First-principles data

formula  space group  system  functional  remark  result
cleavage of the Si–O bond by H3PO4 in water for the Si(OH)2F-OSi(OH)3 cluster model of SiO2  -  3 extra explicit H2O, [etchant] = 1 M, associative pathway  ωB97M-V/C-PCM//B3LYP-D4  this method missed its lab check  log₁₀(k_TST/s⁻¹) per bond (25 °C, [etchant] = 1 M) 3.1
TiSi(210) slab with one Sc atom substituted at the Ti site 0.8 Å below its Si/Ti-terminated surface  -  axes labelled so that b < c < a  rev-vdW-DF2  this method missed its lab check on pure metals  Sc-for-Ti substitution energy vs. solid scandium and titanium -0.04 eV; energy of segregation from the corresponding site 5.1 Å deep to this site (negative if favorable) -0.22 eV
TMS-functionalized α-cristobalite SiO2(101) with 2.4 O-TMS and 2.4 OH per nm²  -  F atom (in a molecule with no bond to the surface; bonded to Cl; accepting an H bond from O; one of 2 alike) of intact adsorbed ClF3, adsorbate coverage of 0.61 per nm²  PBEsol ΔSCF on r2SCAN+rVV10 geometries  its lab check passed, but had no case like this; one of several forms of this termination; at best metastable, as a reacted form is lower  F 1s core-level binding energy (CLBE, from the surface's pre-adsorption vacuum level, aligned to one measured peak) 690.21 eV
zinc-blende Ge0.5Si0.5  F-43m  Rh_Ge, ordered structure, neutral charge state with 1 unpaired electron  r2SCAN + T-matrix and Boltzmann transport  this method missed its lab check; leaves out scattering by the defect's spin or reorientation; rough, as its electronic state depends on the k-points; the real, disordered material conducts heat much less well  critical defect density n_c for a 10% loss of lattice thermal conductivity (LTC) at 300 K 6e+17 cm^-3; critical defect density n_c for a 50% loss of lattice thermal conductivity (LTC) at 300 K 1.8e+19 cm^-3